Computed values

compound & space group & case & functional & remark & result \\
\hline
tetragonal lanthanum yttrium ruthenium silicide LaYRu2Si2 & #99 & Y-site Ti, site fraction 1/4 & HSEsol & - & N(E) within ~0.4 eV of E_F 0.436 states/eV per atom \\
tetragonal Ir-Rh compound Ir3Rh5 & #123 & - & MACE-MPA-0 (machine-learned potential) & - & formation energy from the elements -0.01 eV/atom \\
MgTaOs2 & P4/mmm & - & HSE & - & elastic-constant Debye temperature T_D 350.8 K \\
(010) monoclinic Ca-Pd-Bi compound Ca2Pd2Bi surface & #15 & 11.3-Å-thick slab & GGA-PBEsol & - & E_surf 0.82 J m-2 \\
monoclinic lanthanum zirconium tantalum nitride LaZrTaN3 & #11 & neutral La vacancy defect, periodic cell with 24 atoms & vdW-DF-cx & - & N(E) within ~0.4 eV of E_F 0.354 states/eV per atom \\
(10-10) hexagonal magnesium cadmium zinc selenide MgCdZnSe3 surface & #186 & 10.8-Å-thick slab & r2SCAN+D3(BJ) & - & electron affinity 3.85 eV \\
triclinic Cd2Ag3LiGe2Se6Te2 & #1 & - & mBEEF & doubtful: it includes the strain energy of another functional's geometry & ΔE_mix vs. Cm Li2CdGeSe3Te and Cm Ag2CdGeSe3Te 0.221 meV atom⁻¹ \\
(110) tetragonal zirconium niobium nitride ZrNbN surface & #129 & 9.3-Å-thick slab & HSE & - & computed E_g 0.00 eV \\